DFT results

1. Ta₂Pb (I4/mmm): DFT (PBEsol) bulk modulus B_0 159 GPa
2. ZrPtIn (P6₃/mmc): PET-OMAD-S (machine-learned potential) bulk modulus B_0 141 GPa